{"formula": "Sc2Ge (101)", "sg": "P4/nmm, No. 129", "case": "film 10.6 angstroms in thickness", "xc": "v2-sregTM", "density of states within about 0.2 eV of the Fermi energy [states/eV per atom]": 1.307}
{"formula": "ordered Ba0.5Sr0.5Ge (010)", "sg": "Pmc2_1, No. 26", "case": "film 6.3 angstroms in thickness", "xc": "PBEsol", "density of states within about 0.2 eV of the Fermi energy [states/eV per atom]": 0.443}
{"formula": "Ag9Cu (110)", "sg": "P4/m, No. 83", "case": "film 9.0 angstroms in thickness", "xc": "PBEsol", "density of states within about 0.2 eV of the Fermi energy [states/eV per atom]": 0.296}
{"formula": "WGe2 (101)", "sg": "I4/mmm, No. 139", "case": "film 15.3 angstroms in thickness", "xc": "LDA", "density of states within about 0.2 eV of the Fermi energy [states/eV per atom]": 0.405}
{"formula": "LaRhIn2 (001)", "sg": "Cmcm, No. 63", "case": "film 7.9 angstroms in thickness", "xc": "HISS", "density of states within about 0.2 eV of the Fermi energy [states/eV per atom]": 0.507}
{"formula": "Mg4Ag3Sn (11-20)", "sg": "R-3m, No. 166", "case": "film 11.8 angstroms in thickness", "xc": "PBEsol", "density of states within about 0.2 eV of the Fermi energy [states/eV per atom]": 0.369}
{"formula": "TiAuAl", "case": "(11-20) film, about 11 Å thick, with In for the outermost Al", "xc": "HSE06", "density of states within about 0.2 eV of the Fermi energy [states/eV per atom]": 0.462}
{"formula": "NbVMo3 (001)", "sg": "Cmcm, No. 63", "case": "film 6.6 angstroms in thickness", "xc": "BEEF-vdW", "density of states within about 0.2 eV of the Fermi energy [states/eV per atom]": 1.130}
{"formula": "ScZrCu4Ga2", "sg": "P-6m2, No. 187", "xc": "PBEsol", "density of states within about 0.2 eV of the Fermi energy [states/eV per atom]": 0.416, "polycrystalline shear modulus in the Voigt-Reuss-Hill approximation [GPa]": 62.57, "E_Hill [GPa]": 161.4, "second-order elastic constant C11 [GPa]": 224.7, "second-order elastic constant C12 [GPa]": 98.03, "second-order elastic constant C13 [GPa]": 70.17}
{"formula": "MgLaPd2Ge2", "case": "film, in (10-10) orientation,, film thickness ~8 Å, plane indexed on the ordered lattice, Pt replacing the outermost Pd atoms", "xc": "rev-vdW-DF2", "density of states within about 0.2 eV of the Fermi energy [states/eV per atom]": 0.436}
{"formula": "TaWGe2Si2", "sg": "P4/mmm, No. 123", "xc": "HSE06", "density of states within about 0.2 eV of the Fermi energy [states/eV per atom]": 0.189}
{"formula": "ScAlGe (100)", "sg": "Cmcm, No. 63", "case": "film 5.9 angstroms in thickness", "xc": "PBEsol", "remark": "doubtful", "density of states within about 0.2 eV of the Fermi energy [states/eV per atom]": 0.603}
{"formula": "Ta2VC2", "case": "film, in (11-20) orientation,, film thickness ~9 Å, plane indexed on the ordered lattice, Ti replacing the outermost Ta atoms", "xc": "PBEsol", "density of states within about 0.2 eV of the Fermi energy [states/eV per atom]": 0.478}
{"formula": "NbW2S3Te3", "sg": "Cm", "case": "sheet, 1 layer", "xc": "rev-vdW-DF2", "density of states within about 0.2 eV of the Fermi energy [states/eV per atom]": 0.432}
{"formula": "HfZrCoSi2", "sg": "C2/m", "xc": "r²SCAN+rVV10", "density of states within about 0.2 eV of the Fermi energy [states/eV per atom]": 0.631}
{"formula": "Ag7Al3 (110)", "sg": "Pmm2, No. 25", "case": "film 7.1 angstroms in thickness", "xc": "r2SCAN", "remark": "doubtful", "density of states within about 0.2 eV of the Fermi energy [states/eV per atom]": 0.417}
{"formula": "YPt2In (010)", "sg": "P2_1/m, No. 11", "case": "film 8.7 angstroms in thickness", "xc": "HSE06", "density of states within about 0.2 eV of the Fermi energy [states/eV per atom]": 0.344}
{"formula": "RhIr2Te6", "sg": "C2/m, No. 12", "xc": "r²SCAN+D3(BJ)", "density of states within about 0.2 eV of the Fermi energy [states/eV per atom]": 0.219}
{"formula": "ordered ZrIn0.5Al0.5", "sg": "Pmmm, No. 47", "xc": "SG4", "density of states within about 0.2 eV of the Fermi energy [states/eV per atom]": 0.743, "Fermi velocity averaged over the Fermi surface [10⁵ m/s]": 3.995, "polycrystalline shear modulus in the Voigt-Reuss-Hill approximation [GPa]": 53.52, "E_Hill [GPa]": 137.7, "Poisson's ratio (Voigt–Reuss–Hill average)": 0.286, "longitudinal acoustic velocity (polycrystalline average) [km/s]": 5.166}
{"formula": "ordered Hf0.8Ti0.2C (100)", "sg": "I4/m, No. 87", "case": "film 3.6 angstroms in thickness", "xc": "rev-vdW-DF2", "remark": "doubtful", "density of states within about 0.2 eV of the Fermi energy [states/eV per atom]": 0.363}
{"formula": "InSn3 (100)", "sg": "I4/mmm, No. 139", "case": "film 4.7 angstroms in thickness", "xc": "HSE06", "remark": "doubtful", "density of states within about 0.2 eV of the Fermi energy [states/eV per atom]": 0.377}
{"formula": "Sc2HfNiCu2Al3 (010)", "sg": "Amm2, No. 38", "case": "film 17.9 angstroms in thickness", "xc": "r²SCAN+rVV10", "density of states within about 0.2 eV of the Fermi energy [states/eV per atom]": 0.541}
{"formula": "Ni8Ga2Sb (001)", "sg": "C2/m, No. 12", "case": "film 5.5 angstroms in thickness", "xc": "r2SCAN", "density of states within about 0.2 eV of the Fermi energy [states/eV per atom]": 1.035}
{"formula": "Mg3LaY2Ir3 (010)", "sg": "Amm2, No. 38", "case": "film 18.8 angstroms in thickness", "xc": "LDA", "density of states within about 0.2 eV of the Fermi energy [states/eV per atom]": 0.472}
{"formula": "BaRhAg2In4", "sg": "R-3m", "case": "(11-20) surface, 9.2 Å film", "xc": "PBEsol", "density of states within about 0.2 eV of the Fermi energy [states/eV per atom]": 0.528}
{"formula": "Ta2W3Si10", "sg": "C2/m", "case": "(001) surface, 10.2 Å film", "xc": "LDA", "density of states within about 0.2 eV of the Fermi energy [states/eV per atom]": 0.397}
{"formula": "FeCoNi2 (11-20)", "sg": "P-3m1, No. 164", "case": "film 7.4 angstroms in thickness", "xc": "r2SCAN", "density of states within about 0.2 eV of the Fermi energy [states/eV per atom]": 0.988, "spin polarization near E_F [%]": -66.70, "largest local magnetic moment (spin contribution) [Bohr magnetons]": 3.249}
{"formula": "MnFe3PtPd", "case": "film, in (110) orientation,, roughly 8 angstroms thick, using the ordered phase's crystallographic axes", "xc": "r2SCAN", "density of states within about 0.2 eV of the Fermi energy [states/eV per atom]": 0.594, "spin polarization near E_F [%]": -49.73, "largest local magnetic moment (spin contribution) [Bohr magnetons]": 4.085}
{"formula": "Nb5Au", "sg": "Cmmm, No. 65", "xc": "LDA", "density of states within about 0.2 eV of the Fermi energy [states/eV per atom]": 0.924}
{"formula": "LaAgAl4Ge2 (10-10)", "sg": "R-3m, No. 166", "case": "film 6.1 angstroms in thickness", "xc": "HSE06", "remark": "doubtful", "density of states within about 0.2 eV of the Fermi energy [states/eV per atom]": 0.237}
{"formula": "CaNiSi3 (100)", "sg": "I4mm, No. 107", "case": "film 6.1 angstroms in thickness", "xc": "HSE06", "density of states within about 0.2 eV of the Fermi energy [states/eV per atom]": 0.372}
{"formula": "W5Mo7 (100)", "sg": "C2/m, No. 12", "case": "film 13.3 angstroms in thickness", "xc": "PBEsol", "remark": "doubtful", "density of states within about 0.2 eV of the Fermi energy [states/eV per atom]": 0.667}